Calculations on AgNTi$_{3}$ (Cmcm, No. 63) with r2SCAN meta-GGA yield a nearest neighbours (Ti–N) of 2.05 Å and a nearest neighbours (Ti–Ag) of 2.75 Å.
Calculations on Sr4Sn4O11 (Pm) with r2SCAN meta-GGA yield a nearest neighbours (Sn–O) of 2.02 Å and a nearest neighbours (Sr–O) of 2.52 Å.
With r2SCAN meta-GGA, we obtain for LaNiCuGaSn (P4/nmm) a nearest neighbours (Ni–Ga) of 2.39 Å, a nearest neighbours (Cu–Ga) of 2.51 Å, a nearest neighbours (Ni–Sn) of 2.60 Å and a nearest neighbours (La–Cu) of 3.22 Å.
With r2SCAN meta-GGA, we obtain for La5PtGa2 (Pbam) a nearest neighbours (La–Pt) of 2.91 Å and a nearest neighbours (La–Ga) of 3.24 Å.
With r2SCAN meta-GGA, we obtain for intermetallic Hf$_{4}$MnZn$_{3}$ (P4/mmm, no. 123) a nearest neighbours (Hf–Mn) of 2.73 Å and a nearest neighbours (Hf–Zn) of 2.83 Å.
Calculations on Hf$_{4}$C$_{2}$BiS (P-6m2, no. 187) with r2SCAN meta-GGA yield a nearest neighbours (Hf–C) of 2.29 Å, a nearest neighbours (Hf–S) of 2.67 Å and a nearest neighbours (Hf–Bi) of 3.10 Å.
Calculations on PdPtGe (P-62m) with r2SCAN meta-GGA yield a nearest neighbours (Pt–Ge) of 2.44 Å and a nearest neighbours (Pd–Ge) of 2.61 Å.
With r²SCAN+rVV10, we obtain for Ba2Cu2PaSe5 (C2/m) a nearest neighbours (Cu–Se) of 2.43 Å, a nearest neighbours (Pa–Se) of 2.84 Å and a nearest neighbours (Ba–Se) of 3.18 Å.
With r2SCAN meta-GGA, we obtain for AgGa$_{3}$B$_{4}$O$_{12}$ (R32, no. 155) a nearest neighbours (B–O) of 1.36 Å, a nearest neighbours (Ga–O) of 1.93 Å and a nearest neighbours (Ag–O) of 2.36 Å.
Calculations on IrK$_{2}$Cl$_{4}$F$_{2}$ (C2/m, no. 12) with r2SCAN meta-GGA yield a nearest neighbours (Ir–F) of 1.94 Å, a nearest neighbours (Ir–Cl) of 2.33 Å and a nearest neighbours (K–F) of 2.72 Å.
Calculations on PdAsSe$_{3}$ (P2$_{1}$/m, no. 11) with r²SCAN+rVV10 yield a nearest neighbours (As–Se) of 2.42 Å and a nearest neighbours (Pd–Se) of 2.53 Å.
Calculations on sodium lanthanum plutonium selenide (Na$_{3}$La$_{2}$PuSe$_{6}$) (C2/m, no. 12) with r²SCAN+rVV10 yield a nearest neighbours (Pu–Se) of 2.94 Å, a nearest neighbours (La–Se) of 3.00 Å and a nearest neighbours (Na–Se) of 3.03 Å.
Calculations on barium platinum nitride (Ba$_{8}$PtN$_{2}$) (C2/c, no. 15) with r²SCAN+rVV10 yield a nearest neighbours (Ba–N) of 2.44 Å and a nearest neighbours (Ba–Pt) of 3.10 Å.
Calculations on Ta2V4Ge3N3 (C2/c) with r2SCAN meta-GGA yield a nearest neighbours (V–N) of 2.05 Å, a nearest neighbours (Ta–N) of 2.14 Å and a nearest neighbours (V–Ge) of 2.63 Å.
With r²SCAN+rVV10, we obtain for UBr4F (I4/m) a nearest neighbours (U–F) of 2.23 Å and a nearest neighbours (U–Br) of 2.63 Å.
Calculations on strontium nickel arsenide (SrNiAs) (P-6m2, no. 187) with r2SCAN meta-GGA yield a nearest neighbours (Ni–As) of 2.34 Å and a nearest neighbours (Sr–Ni) of 3.26 Å.
Calculations on intermetallic Rh$_{4}$IrIn$_{5}$ (P4/mmm, no. 123) with r2SCAN meta-GGA yield a nearest neighbours (Rh–In) of 2.77 Å and a nearest neighbours (Ir–In) of 2.80 Å.
Calculations on C10H10Cl6N2Os (Ibam) with r²SCAN+rVV10 yield a nearest neighbours (N–H) of 1.03 Å, a nearest neighbours (H–C) of 1.08 Å, a nearest neighbours (C–C) of 1.38 Å and a nearest neighbours (Os–Cl) of 2.31 Å.
With r2SCAN meta-GGA, we obtain for intermetallic Y$_{2}$Al (Pnma, no. 62) a nearest neighbours (Y–Al) of 3.07 Å.
Calculations on NbRuAs (P-62m) with r2SCAN meta-GGA yield a nearest neighbours (Ru–As) of 2.44 Å and a nearest neighbours (Nb–As) of 2.65 Å.
Calculations on RbCsSiTeS$_{2}$ (C2/m, no. 12) with r²SCAN+rVV10 yield a nearest neighbours (Si–S) of 2.07 Å, a nearest neighbours (Si–Te) of 2.46 Å, a nearest neighbours (Rb–S) of 3.34 Å and a nearest neighbours (Cs–S) of 3.52 Å.
With r2SCAN meta-GGA, we obtain for intermetallic La$_{2}$Ni$_{4}$Zn$_{5}$ (Fmmm, no. 69) a nearest neighbours (Ni–Zn) of 2.44 Å and a nearest neighbours (La–Ni) of 2.95 Å.
With r2SCAN meta-GGA, we obtain for Sm3OSF5 (Pm) a nearest neighbours (Sm–O) of 2.29 Å, a nearest neighbours (Sm–F) of 2.32 Å and a nearest neighbours (Sm–S) of 2.91 Å.
With r2SCAN meta-GGA, we obtain for potassium sodium gallium oxide (K$_{2}$NaGaO$_{3}$) (Cmme, no. 67) a nearest neighbours (Ga–O) of 1.83 Å, a nearest neighbours (Na–O) of 2.30 Å and a nearest neighbours (K–O) of 2.75 Å.